DFT results

1. BaMgSr2 (space group C2/m, #12), magnesium-site cadmium (Cd_Mg), 1 in 8: PBEsol density of states within about 0.4 eV of the Fermi energy 1.160 states/eV per atom
2. Al3Fe2Ni (space group P4/mmm, #123), aluminum-site cadmium (Cd_Al) (next to 6 Al and 8 Fe), 1 in 12: AM05 density of states within about 0.4 eV of the Fermi energy 0.836 states/eV per atom, spin polarization ratio near the Fermi energy -40.35 %, total magnetization of the cell 4.48 Bohr magnetons, largest local spin magnetic moment μ_spin 0.604 Bohr magnetons
3. Mn2Fe9Co5 (space group P4/mmm): r2SCAN density of states within about 0.4 eV of the Fermi energy 0.508 states/eV per atom, spin polarization ratio near the Fermi energy -38.02 %, largest local spin magnetic moment μ_spin 3.232 Bohr magnetons
4. MnO2 (space group Pnnm), neutral O interstitial, 24-atom cell: HSE06 density of states within about 0.4 eV of the Fermi energy 0.000 states/eV per atom, total magnetization of the cell 0.000 Bohr magnetons, largest local spin magnetic moment μ_spin 2.656 Bohr magnetons
5. Pd3Rh (space group Pm-3m, #221), neutral hydrogen at an interstitial site (H_i), 32-atom cell: SCAN+rVV10 density of states within about 0.4 eV of the Fermi energy 1.530 states/eV per atom
6. PdPt5Te12 (space group C2/m, #12): r2SCAN+D3(BJ) density of states within about 0.4 eV of the Fermi energy 0.359 states/eV per atom
7. Fe2OS2Sr (space group Pmmn, #59), iron-site gallium (Ga_Fe), 12.5% Ga: rev-vdW-DF2 (remark: not the ground state) density of states within about 0.4 eV of the Fermi energy 0.514 states/eV per atom, spin polarization ratio near the Fermi energy -52.29 %, total magnetization of the cell 26.93 Bohr magnetons, largest local spin magnetic moment μ_spin 3.308 Bohr magnetons
8. CN2Nb3 (space group R32, #155): PBEsol density of states within about 0.4 eV of the Fermi energy 0.358 states/eV per atom
9. α-niobium subcarbide (space group Pnma, #62), niobium-site chromium (Cr_Nb) (site 2 of 2), 1 in 16: HISS density of states within about 0.4 eV of the Fermi energy 0.221 states/eV per atom
10. GeNi5S2 (space group I4/mmm, #139), sulfur-site bromine (Br_S), 1 in 8: optPBE-vdW density of states within about 0.4 eV of the Fermi energy 0.630 states/eV per atom, largest local spin magnetic moment μ_spin 0.000 Bohr magnetons
11. Bi3Mg4 (space group I-43d, #220): r2SCAN+SOC density of states within about 0.4 eV of the Fermi energy 0.394 states/eV per atom
12. BIn2LaRu2 (space group P4/mmm, #123), neutral vacancy on the lanthanum sublattice (V_La), 24-atom cell: HSE06 density of states within about 0.4 eV of the Fermi energy 0.345 states/eV per atom
13. Hf2NZr (space group Cmmm, #65), nitrogen-site oxygen (O_N), 1 in 9: BLYP density of states within about 0.4 eV of the Fermi energy 0.546 states/eV per atom
14. TaNb6In (space group Pm-3), neutral Ta vacancy, 32-atom cell: PBEsol density of states within about 0.4 eV of the Fermi energy 1.074 states/eV per atom
15. Cl6Cs2CuPd (space group I4/mmm, #139), neutral interstitial cesium (Cs_i), 30-atom cell: LDA density of states within about 0.4 eV of the Fermi energy 0.236 states/eV per atom
16. CInZr6 (space group R-3, #148): optB88-vdW density of states within about 0.4 eV of the Fermi energy 1.018 states/eV per atom